Calculated properties

compound, case, theory, remark, result
F-43m phase of AlP with Se-for-P substitution at 6.25% of the P positions (doping level 1.5×10²¹ cm⁻³), "neutral dopants on a regular lattice, r2SCAN cell of the dopant-free crystal, SOC off", LAK on r2SCAN geometries, the same calculation in HSE06 missed its lab check, "optical effective mass of the undoped host in the rigid-band approximation at the same electron concentration 0.484 mₑ; ħω_p (unscreened, undoped host in the RBA, equal electron density) 2.08 eV"
Si3Ge (P-4m2) doped with bismuth to 3.8×10²⁰ cm⁻³ (1.04% of the silicon sites), "ordered-alloy crystal, periodically repeated neutral dopant, C2v site next to 2 Si and 2 Ge, fixed undoped r2SCAN cell, no spin–orbit coupling", LAK on r2SCAN geometries, "the same calculation in HSE06 missed its lab check; another form is close in energy, and other methods may prefer it", "optical effective mass of the undoped host in the rigid-band approximation at the same electron concentration 0.440 mₑ; ħω_p (unscreened, undoped host in the RBA, equal electron density) 1.09 eV"
F-43m phase of BAs with Si-for-As substitution at 6.25% of the As positions (doping level 2.3×10²¹ cm⁻³), "neutral dopants on a regular lattice, r2SCAN cell of the dopant-free crystal, SOC off", HSE06 on r2SCAN geometries, this method missed its lab check, "rigid-band m*_opt of the dopant-free host at matched hole concentration 0.380 mₑ; ħω_p (unscreened, undoped host in the RBA, equal hole density) 2.88 eV"
"InAlP2:Se (space group P-4m2) with Se substituting 1.56% of P, [Se_P] = 3.4×10²⁰ cm⁻³", "ordered alloy, periodic dopants in charge state q = 0, undoped lattice parameters from r2SCAN, w/o SOC", LAK on r2SCAN geometries, the same calculation in HSE06 missed its lab check; the sampled k-points may miss some valleys, "m*_e,opt of the undoped host at matched carrier density with jellium compensation 0.453 mₑ; Drude plasma frequency of the pristine host with the same electron concentration and a uniform compensating background 1.02 eV"
GaAlAs2 (P-4m2) doped with magnesium to 6.8×10²⁰ cm⁻³ (6.25% of the gallium sites), "ordered alloy, periodic dopants in charge state q = 0, undoped lattice parameters from r2SCAN, w/o SOC", TASK on r2SCAN geometries, the same calculation in HSE06 missed its lab check, "rigid-band m*_opt of the dopant-free host at matched hole concentration 0.479 mₑ; ħω_p (unscreened, undoped host in the RBA, equal hole density) 1.40 eV"
diamond (Fd-3m) with As on 3.12% of the C sites (5.5×10²¹ cm⁻³), "periodic array of neutral dopants, at the undoped r2SCAN lattice, no spin-orbit coupling", HSE06 on r2SCAN geometries, this method missed its lab check, "optical effective mass of the undoped host in the rigid-band approximation at the same electron concentration 0.467 mₑ; ħω_p (unscreened, undoped host in the RBA, equal electron density) 4.05 eV"
F-43m phase of GaP with Sn-for-Ga substitution at 6.25% of the Ga positions (doping level 1.5×10²¹ cm⁻³), "neutral dopants on a regular lattice, r2SCAN cell of the dopant-free crystal, SOC off", DFT-r2SCAN, the same calculation in HSE06 missed its lab check; the sampled k-points may miss some valleys, "m*_e,opt of the undoped host at matched carrier density with jellium compensation 0.401 mₑ; Drude plasma frequency of the pristine host with the same electron concentration and a uniform compensating background 2.30 eV"
F-43m phase of AlAs with Mg-for-Al substitution at 6.25% of the Al positions (doping level 1.4×10²¹ cm⁻³), "neutral dopants on a regular lattice, r2SCAN cell of the dopant-free crystal, SOC off", DFT-r2SCAN, the same calculation in HSE06 missed its lab check, "rigid-band m*_opt of the dopant-free host at matched hole concentration 0.578 mₑ; ħω_p (unscreened, undoped host in the RBA, equal hole density) 1.80 eV"
"heavily phosphorus-doped Si3Ge (P-4m2, doping concentration 1.9 × 10²⁰ cm⁻³, 0.521% of the Si sublattice)", "ordered alloy, neutral-dopant supercell, site adjacent to 4 Si atoms, cell held at the pristine r2SCAN lattice, -42m point symmetry at the site, spin-orbit coupling omitted", LAK on r2SCAN geometries, "the same calculation in HSE06 missed its lab check; another form is close in energy, and other methods may prefer it", "optical effective mass of the undoped host in the rigid-band approximation at the same electron concentration 0.443 mₑ; ħω_p (unscreened, undoped host in the RBA, equal electron density) 0.766 eV"
heavily doped AlP (F-43m) with 1.56% substitution of Al by Mg ([Mg] = 3.8×10²⁰ cm⁻³), "neutral dopants on a regular lattice, r2SCAN cell of the dopant-free crystal, SOC off", DFT-r2SCAN, the same calculation in HSE06 missed its lab check, "rigid-band m*_opt of the dopant-free host at matched hole concentration 0.627 mₑ; ħω_p (unscreened, undoped host in the RBA, equal hole density) 0.914 eV"
heavily doped SiGe (F-43m) with 1.56% substitution of Si by Tl ([Tl] = 3.7×10²⁰ cm⁻³), "ordered alloy, periodic dopants in charge state q = 0, undoped lattice parameters from r2SCAN, w/o SOC", LAK on r2SCAN geometries, the same calculation in HSE06 missed its lab check, "rigid-band m*_opt of the dopant-free host at matched hole concentration 0.314 mₑ; ħω_p (unscreened, undoped host in the RBA, equal hole density) 1.27 eV"
2H-WS2 (P63/mmc) with Sb on 1% of the S sites (3.7×10²⁰ cm⁻³), "bulk layered crystal, periodic array of neutral dopants, at the undoped r2SCAN+rVV10 lattice, no spin-orbit coupling", TASK on r2SCAN+rVV10 geometries, the same calculation in HSE06 missed its lab check, "rigid-band m*_opt of the dopant-free host at matched hole concentration 0.686 mₑ; ħω_p (unscreened, undoped host in the RBA, equal hole density) 0.860 eV"
heavily doped SiGe (F-43m) with 1.56% substitution of Ge by V ([V] = 3.7×10²⁰ cm⁻³), "ordered alloy, periodic dopants in charge state q = 0, undoped lattice parameters from r2SCAN, w/o SOC", DFT-r2SCAN, the same calculation in HSE06 missed its lab check, "rigid-band m*_opt of the dopant-free host at matched hole concentration 0.298 mₑ; ħω_p (unscreened, undoped host in the RBA, equal hole density) 1.30 eV"
nitrogen-doped 2H-MoS2 (P63/mmc) at a doping level of 5.8×10²⁰ atoms/cm³ (1.56% S-site substitution), "layered bulk, periodic dopants (q = 0), undoped r2SCAN+rVV10 cell, w/o SOC", r2SCAN on r2SCAN+rVV10 geometries, the same calculation in HSE06 missed its lab check, "rigid-band m*_opt of the dopant-free host at matched hole concentration 0.845 mₑ; ħω_p (unscreened, undoped host in the RBA, equal hole density) 0.970 eV"
AlSb (F-43m) with Cd on 3.12% of the Al sites (5.4×10²⁰ cm⁻³), "periodic array of neutral dopants, at the undoped r2SCAN+rVV10 lattice, no spin-orbit coupling", HSE06 on r2SCAN geometries, this method missed its lab check, "rigid-band m*_opt of the dopant-free host at matched hole concentration 0.413 mₑ; ħω_p (unscreened, undoped host in the RBA, equal hole density) 1.34 eV"
F-43m phase of BAs with Be-for-B substitution at 6.25% of the B positions (doping level 2.3×10²¹ cm⁻³), "neutral dopants on a regular lattice, r2SCAN cell of the dopant-free crystal, SOC off", LAK on r2SCAN geometries, the same calculation in HSE06 missed its lab check, "rigid-band m*_opt of the dopant-free host at matched hole concentration 0.388 mₑ; ħω_p (unscreened, undoped host in the RBA, equal hole density) 2.85 eV"
heavily doped BP (F-43m) with 1.56% substitution of P by S ([S] = 6.7×10²⁰ cm⁻³), "neutral dopants on a regular lattice, r2SCAN cell of the dopant-free crystal, SOC off", HSE06 on r2SCAN geometries, this method missed its lab check, "optical effective mass of the undoped host in the rigid-band approximation at the same electron concentration 0.371 mₑ; ħω_p (unscreened, undoped host in the RBA, equal electron density) 1.58 eV"
heavily doped GaP (F-43m) with 3.12% substitution of P by Ge ([Ge] = 7.7×10²⁰ cm⁻³), "neutral dopants on a regular lattice, r2SCAN cell of the dopant-free crystal, SOC off", TASK on r2SCAN geometries, the same calculation in HSE06 missed its lab check, "rigid-band m*_opt of the dopant-free host at matched hole concentration 0.436 mₑ; ħω_p (unscreened, undoped host in the RBA, equal hole density) 1.56 eV"
heavily doped AlAs (F-43m) with 1.56% substitution of Al by Be ([Be] = 3.4×10²⁰ cm⁻³), "neutral dopants on a regular lattice, r2SCAN cell of the dopant-free crystal, SOC off", LAK on r2SCAN geometries, the same calculation in HSE06 missed its lab check, "rigid-band m*_opt of the dopant-free host at matched hole concentration 0.553 mₑ; ħω_p (unscreened, undoped host in the RBA, equal hole density) 0.923 eV"
BAs (F-43m) with Ge on 6.25% of the As sites (2.3×10²¹ cm⁻³), "periodic array of neutral dopants, at the undoped r2SCAN lattice, no spin-orbit coupling", LAK on r2SCAN geometries, the same calculation in HSE06 missed its lab check, "rigid-band m*_opt of the dopant-free host at matched hole concentration 0.388 mₑ; ħω_p (unscreened, undoped host in the RBA, equal hole density) 2.85 eV"